HSE06 ΔSCF on HSE06+D3(BJ) geometries gives a Hf atom (bonded to 6 O at 1.95 to 2.43 Å; 2.0 Å from the defect's centre; 2.2 Å into the amorphous HfO2 from the interface) at an O dangling bond (backed by two Hf) (charge -1; 1.2 Å into the amorphous HfO2 from the interface) in a stack of amorphous HfO₂/monolayer WS₂ stack (remark: atoms' shifts narrowly missed their lab check; one small model of the interface; the frozen core made Hf's shifts 21% too large in test molecules) a hafnium 4f binding energy minus its average over the interior of the amorphous HfO₂ lacking the defect of -0.61 eV. PBEsol ΔSCF on r2SCAN geometries gives a Hf atom (bonded to 7 O at 2.16 to 2.30 Å and 1 C at 2.25 Å; bonded to the added C; 3.1 Å into the monoclinic HfO2(010) from the electrode's outer plane) at C on O's site (2.2 Å into the monoclinic HfO2(010) from the electrode's outer plane) in a stack of stack of HfO₂ (monoclinic, (010) orientation) between TiN(001) electrodes with its oxygen content raised by 3.7 atoms/nm² (remark: atoms' shifts narrowly missed their lab check; one small model of the interface; the shift's zero is unsure by a few tenths of an eV; the frozen core made Hf's shifts 21% too large in test molecules) a BE(Hf 4f) − mean BE(Hf 4f in defect-free monoclinic HfO₂(010), 3–5.5 Å from the metal) of -0.22 eV, a Hf 4f binding energy shift due to initial-state effects, taking as reference the mean line 3 to 5.5 Å from the metal in the defect-free monoclinic HfO₂(010) film of 0.10 eV and a core-hole screening contribution to the Hf 4f BE shift, referenced to the average over sites 3–5.5 Å from the metal in defect-free m-HfO₂(010) of -0.32 eV. HSE06 ΔSCF predicts that a Hf atom (bonded to 7 O at 2.03 to 2.28 Å; 6.4 Å into the orthorhombic HfO2 from the interface) in a stack of o-HfO₂(100) on a-Al₂O₃ (remark: atoms' shifts narrowly missed their lab check; one small model of the interface; the frozen core made Hf's shifts 21% too large in test molecules) has a Hf 4f binding energy shift with respect to the average peak position within the orthorhombic HfO₂ of 0.04 eV. PBEsol ΔSCF on r2SCAN geometries gives a Hf self-interstitial in monoclinic hafnium(IV) oxide (charge +4, atom: Hf with 7 O at 1.97 to 2.43 Å and 1 Hf at 2.67 Å, part of the defect) (remark: such values missed their lab check, which had only other elements; the frozen core may make Hf's shifts 10 to 20% too large) a Hf 4f core-level shift (CLS) referenced to the ideal bulk crystal of 0.57 eV.